Computed values

At the revPBE level, the (100) monoclinic WAs2 surface (space group C2/m) (16.0 Å film) shows a density of states within about 0.2 eV of the Fermi energy of 0.588 states/eV per atom.